Simulation summary

| formula | space group | functional | remark | excess enthalpy over a mechanical mixture of Cmmm TiF2Cl2 and Cmmm TiF2Br2 [meV/atom] |
|---|---|---|---|---|
| Ti3F6Br4Cl2 | C2/m | PBE+D3(BJ) | doubtful: the cell and its end members may not have kept one structure | 0.244 |